Simulation summary

Calculations on FePt<sub>2</sub>Ir (space group #47) with PBEsol (remark: not the ground state) yield a ν (Hill average) of 0.322, a longitudinal sound speed in the polycrystalline material of 4.698 km/s, an isotropic aggregate V<sub>S</sub> of 2.408 km/s and a Θ<sub>D</sub> (elastic) of 333.1 K.
With LDA, we obtain for filled beta-cristobalite-type TaCsN<sub>2</sub> (space group #227) a ν (Hill average) of 0.373, a longitudinal sound speed in the polycrystalline material of 4.875 km/s, an isotropic aggregate V<sub>S</sub> of 2.193 km/s and a Θ<sub>D</sub> (elastic) of 265.1 K.